DFT results

compound; space group; case; functional; remark; largest atomic spin magnetic moment [μB]
MoKPO5Cl(100) surface; No. 129; 9.7 Å thick layer; HSE06; -; 0.490
wolframite nickel(II) tungstate(010) surface; -; 16.9 Å thick layer; r2SCAN; not the ground state; 1.677